First-principles data

[HSE06] Y2CS (space group No. 194): incompressibility = 112 GPa
[GAM] ScRuNiIn (space group No. 216): enthalpy of formation = -0.4 eV per atom
[PBEsol] Ba2Mn4PbGe3 (space group Amm2): enthalpy of formation = -0.1 eV per atom
[DD-PBE0] LiZrIrPb (space group No. 216), using the LiZrIrSn cell parameters: calculated min. direct gap = 2.230 eV